We ran PBEsol ΔSCF on r²SCAN+rVV10 geometries on a surface Hf atom (bonded to 5 F and 2 O; 1.7 Å below the adsorbate-free surface's top heavy atom) beside reacted XeF2 (split into Xe (with no bond to the surface) and 2 × F (on Hf)) on amorphous HfO2 with 6.7 F per nm² (coverage 0.84 per nm²) (remark: its lab check passed, but had no case like this; one small patch, and a learned potential made the glass; the surface is metastable, as it has a lower form; other products may be lower; less sure for a transition metal in a compound) and found that its binding energy offset of the hafnium 4f7/2 photoemission peak from the substrate's own peak is 1.98 eV.